crystal & symmetry & case & theory & remark & calculated Eg [eV] \\
\hline
tetragonal Ag4 Ti1 & #87 & - & HSEsol & - & 0.0 \\
tetragonal Fe1 Pb2 Rh4 Zn1 & #123 & - & HSE06 & - & 0.0 \\
KSnFBr2 & P21/m & sheet, 1 layer & HSE06+D3 & - & 4.0 \\
(10-10) hexagonal B1 Ru1 surface & #194 & 12.3 Å thick & HSE06 & - & 0.0 \\
tetragonal Al1 Ga2 La1 Mg1 & #119 & - & rev-vdW-DF2 & - & 0.0 \\
(1 0 0) orthorhombic Al2 As1 In1 Sb2 surface & #44 & 10.8 Å thick & HISS+SOC & - & 1.4 \\
MgZnSe2 & Cm & - & DD-r2SCANH & - & 3.5 \\
(10-10) hexagonal Ga3 Ge2 Pt1 Sr3 surface & #189 & 6.2 Å thick & HSE06 & - & 0.0 \\
(1 0 0) monoclinic Co1 S4 Ti2 surface & #12 & 16.4 Å thick & PBEsol+DMFT & - & 0.0 \\
(0 0 1) orthorhombic Pt1 Si2 Zr1 surface & #63 & 3.9 Å thick & HSE06 & - & 0.0 \\
cubic Pd2 Yb1 & #227 & - & optB88-vdW & 4f levels left out & 0.0 \\
rhombohedral Cl6 Cu2 La1 Tl1 & #148 & - & DD-RSH-CAM & - & 6.1 \\
monoclinic Cl2 Mn1 O2 Sn2 & #12 & - & r2SCAN & not the ground state & 1.7 \\
InGaAl3P5 & Imm2 & (100) surface, 7.8 Å film & r2SCAN & - & 1.6 \\
(0 0 1) orthorhombic Mo1 Si1 Ti1 surface & #62 & 12.0 Å thick & HSE06 & - & 0.0 \\
Mg3ZrAu2 & Pmc21 & (110) surface, 12.1 Å film & r2SCAN & - & 0.0 \\